Simulation summary

Formula; Space group; Case; Functional; Remark; Result
bare W(110); -; "band of the Ru-C stretch of C bonded to O, Ru and two W (mixed with the symmetric W-C stretch of C bonded to O, Ru and two W; the higher in wavenumber of 2 such; one mode per cell) at the reacting site after the step Ru(dmbd)(CO)3 → Ru(dmbd)(CO)2* + CO* (dmbd = 2,3-dimethylbutadiene), 1.1 nm² cell"; rev-vdW-DF2; "such values missed their lab check in r2SCAN+rVV10; the product may have lower forms"; harmonic vibrational frequency 546 cm-1
pristine α-Al2O3(0001); -; Al atom (bonded to C and 2 Cl, and to 3 O of the surface) of intact adsorbed AlMeCl2, θ = 0.73 nm⁻²; HSE06 ΔSCF on r2SCAN+rVV10 geometries; its lab check passed, but had no case like this; ΔEB(Al 2p3/2) relative to the substrate line 1.70 eV
amorphous In-Ga-Zn oxide (In:Ga:Zn = 3:2:1); -; O atom (bonded to 1 In, 1 Ga and 1 Zn at 1.82 to 2.14 Å) (the higher in coupling of 2 such), defect-free, quenched sample 6; LAK on r2SCAN geometries; "such values missed their lab check; a learned potential made the glass; the sign means little, as η is near 1"; oxygen-17 quadrupolar coupling C_Q 4.33 MHz
zinc-blende AlAs; F-43m; Be on Al's site next to interstitial H, charge 0, C3v symmetry, local vibrational mode: the 3rd highest of 5, a bend or wag of H across its bonds to As and Be, 2-fold degenerate; RPBE at r2SCAN's lattice; may lie within the host's longitudinal optical band; harmonic mode frequency ω (64-site supercell, Brillouin zone sampled at one point) 411 cm-1
platinum dialuminide; Fm-3m; fluorite structure, uniaxial tension along [221], all other stress components relaxed; r2SCAN; past the first instability in r2SCAN; "minimum Pt–Al distance at maximum stress among atoms that are neighbors in the unstrained crystal 2.52 Å; maximum Pt–Al bond length at peak stress (bonds as defined in the unstrained crystal) 3.20 Å; min. Al-Al distance at max. stress (neighbors defined at zero strain) 2.82 Å; maximum Al-Al distance at maximum stress among pairs that are neighbors at zero strain 3.49 Å"
bond-cleaving attack of HF, accompanied by H3PO4, on the Si–N bond of the Si3N4 cluster model Si(NH2)(OH)2-N(SiH3)2 in water; -; 3 additional explicit water molecules, 1 M preassociated etchant, associative pathway; r2SCAN-D4/SMD//B3LYP-D4; this method missed its lab check; G(product complex) − G(separated reactants) at 25 °C -73.0 kJ/mol
monoclinic zirconium(IV) oxide; P2_1/c; defect pair of substitutional Hf on the Zr site and substitutional Ti on the Zr site, charge -2, spin 1, about C1 symmetry, nucleus: Hf with 7 O at 2.08 to 2.27 Å, part of the defect, 3.4 Å from the atom with the most spin; DD-PBE0 on HSE06 geometries; -; net spin within the atom's Voronoi cell 0.009 electrons
MFM capacitor at V = 0 (film: Pca21 Hf0.5Zr0.5O2 (111), both electrodes: Ru (0001)); -; 6 cation planes thick, ordered alloy, hcp Ru strained to the oxide's in-plane lattice, abrupt single-domain model, P relative to fluorite (cubic), top Ru electrode with its interface plane replaced by Al, P toward the top interface; RPBE on r2SCAN+rVV10 geometries; not checked against measurements; shift of the top interface's electron barrier from the unmodified interface's -0.58 eV